Task: estimate the PBE+D3(BJ) result for a neutral Se vacancy (site 3 of 4) in delta-GaSe (P63mc) (48-atom cell, Ga-rich).
Answer: E<sub>f</sub> 1.70 eV

Q: What does PBE give for a neutral Ga-on-P antisite (next to 3 Ga and 1 In) in InGaP2 (Pmn21) (under -2.25% of biaxial strain in the (001) plane, 32-atom cell, from the pure elements)?
A: The E<sub>f</sub> is 2.29 eV.

Task: estimate the LDA result for a neutral Pt vacancy in 1T-PtSe2 (P-3m1) (27-atom cell, Pt-rich) (remark: doubtful: it includes the strain energy of another functional's geometry).
Answer: E<sub>f</sub> 2.25 eV

Q: What does PET-OMAD-S (machine-learned potential) give for neutral Va<sub>N</sub> in WN (P6<sub>3</sub>/mmc) (supercell of 32 atoms, under tungsten-rich conditions)?
A: The E<sub>f</sub> is 0.37 eV.

Task: estimate the MACE-MPA-0 (machine-learned potential) result for neutral Va<sub>Al</sub> in boehmite (HAlO<sub>2</sub>) (Cmc2<sub>1</sub>) (32-atom cell, μ<sub>i</sub> = μ<sub>i</sub>(pure element)) (remark: doubtful: it includes the strain energy of another functional's geometry).
Answer: E<sub>f</sub> 12.29 eV

Task: estimate the PBE result for neutral N<sub>i</sub> in ZrTiInC (P-6m2) (32-atom cell, μ<sub>i</sub> = μ<sub>i</sub>(pure element)) (remark: doubtful: it includes the strain energy of another functional's geometry).
Answer: E<sub>f</sub> -0.07 eV

Q: What does r2SCAN give for a neutral Rh vacancy in HfRh3 (Pm-3m) (32-atom cell, Hf-rich)?
A: The E<sub>f</sub> is 1.58 eV.

Task: estimate the PBEsol result for neutral Al<sub>Zn</sub> (site 1 of 2) in ordered ZnGa<sub>0.5</sub>Al<sub>1.5</sub>O<sub>4</sub> (P1) (28-atom cell, μ<sub>i</sub> = μ<sub>i</sub>(pure element)).
Answer: E<sub>f</sub> -1.95 eV

Q: What does PBEsol give for neutral Va<sub>Zn</sub> in ordered Cd<sub>0.75</sub>Zn<sub>0.25</sub>S (P-43m) (32-atom cell, μ<sub>i</sub> = μ<sub>i</sub>(pure element))?
A: The E<sub>f</sub> is 4.27 eV.

Task: estimate the PBEsol result for a neutral Ge-on-Sn antisite (site 2 of 2) in Sn3GeO8 (P2/m) (24-atom cell, from the pure elements) (remark: doubtful).
Answer: E<sub>f</sub> 0.33 eV

Q: What does vdW-DF-cx give for neutral Va<sub>In</sub> (8-fold site) in In<sub>5</sub>Bi (R-3m) (supercell of 24 atoms, under bismuth-rich conditions) (remark: doubtful: it includes the strain energy of another functional's geometry)?
A: The E<sub>f</sub> is 0.61 eV.

Q: What does LDA give for neutral Ga<sub>i</sub> in ordered In<sub>0.5</sub>Ga<sub>0.5</sub>As (Pm) (32-atom cell, μ<sub>i</sub> = μ<sub>i</sub>(pure element)) (remark: doubtful: it includes the strain energy of another functional's geometry)?
A: The E<sub>f</sub> is 1.40 eV.

Task: estimate the r2SCAN+D3(BJ) result for a neutral P vacancy in wurtzite GaP (P63mc) (under -1.5% of biaxial strain in the (0001) plane, 36-atom cell, P-rich) (remark: doubtful: it includes the strain energy of another functional's geometry).
Answer: E<sub>f</sub> 3.99 eV

Q: What does AM05 give for neutral Sc<sub>In</sub> in Sc<sub>2</sub>InN<sub>3</sub> (Immm) (30-atom cell, μ<sub>i</sub> = μ<sub>i</sub>(pure element)) (remark: doubtful: it includes the strain energy of another functional's geometry)?
A: The E<sub>f</sub> is -4.73 eV.

Q: What does PBEsol give for neutral Va<sub>Li</sub> in LiAuO (Cmme) (24-atom cell, μ<sub>i</sub> = μ<sub>i</sub>(pure element))?
A: The E<sub>f</sub> is 3.22 eV.

Task: estimate the SevenNet-l3i5+D3(BJ) (machine-learned potential) result for neutral Va<sub>Ta</sub> (site 1 of 2) in ordered Ta<sub>0.75</sub>Nb<sub>0.25</sub>N (Cmm2) (32-atom cell, μ<sub>i</sub> = μ<sub>i</sub>(pure element)).
Answer: E<sub>f</sub> 3.82 eV

Q: What does PBEsol give for a neutral Se vacancy in a sheet of HfSe2 (under +1% of biaxial strain in its plane, 36-atom cell, Hf-rich) (remark: doubtful)?
A: The E<sub>f</sub> is 1.00 eV.

Task: estimate the PBE+D3 result for a neutral Zn vacancy (site 1 of 4) in MgCdZn4O6 (P3m1) (36-atom cell, from the pure elements) (remark: doubtful: it includes the strain energy of another functional's geometry).
Answer: E<sub>f</sub> 6.01 eV

Q: What does MACE-MPA-0 (machine-learned potential) give for a neutral Y vacancy in Y2ScAlO6 (R-3) (40-atom cell, from the pure elements)?
A: The E<sub>f</sub> is 11.08 eV.

Q: What does PET-OMat-S (machine-learned potential) give for neutral Va<sub>Si</sub> (site 4 of 5) in ordered Si<sub>0.5</sub>Ge<sub>0.5</sub> (P1) (supercell of 30 atoms, under germanium-rich conditions)?
A: The E<sub>f</sub> is 2.62 eV.

Task: estimate the PET-OMat-S (machine-learned potential) result for neutral Te<sub>i</sub> in ordered MoSSe<sub>0.5</sub>Te<sub>0.5</sub> (P3m1) (24-atom cell, μ<sub>i</sub> = μ<sub>i</sub>(pure element)) (remark: doubtful: it includes the strain energy of another functional's geometry).
Answer: E<sub>f</sub> 3.67 eV

Task: estimate the vdW-DF-cx result for neutral Te<sub>S</sub> (3-fold site) in BiSb<sub>3</sub>S<sub>2</sub>Te<sub>4</sub> (P1) (30-atom cell, μ<sub>i</sub> = μ<sub>i</sub>(pure element)).
Answer: E<sub>f</sub> 0.42 eV

Task: estimate the WC result for a neutral Sn vacancy in SnSi2Ge3 (P3m1) (24-atom cell, from the pure elements) (remark: doubtful: it includes the strain energy of another functional's geometry).
Answer: E<sub>f</sub> 1.64 eV

Task: estimate the LDA result for a neutral Se vacancy (site 1 of 4) in a sheet of SnGeBi4Se4Te4 (28-atom cell, from the pure elements) (remark: doubtful: it includes the strain energy of another functional's geometry).
Answer: E<sub>f</sub> 1.81 eV